Computed values

Q: What does r²SCAN ΔSCF on r²SCAN+rVV10 geometries give for an F atom (in F4W; bonded to W; one of 3 alike) of reacted WF6 (split into F4W (on Al and O) and 2 × F (on Al)) on bare alpha-Al<sub>2</sub>O<sub>3</sub> (0001) (coverage 0.73 per nm²) (remark: not checked against measurements; other products may be lower)?
A: The initial-state part of the F 1s shift (relative to F bonded to W in gaseous WF6) is -1.33 eV.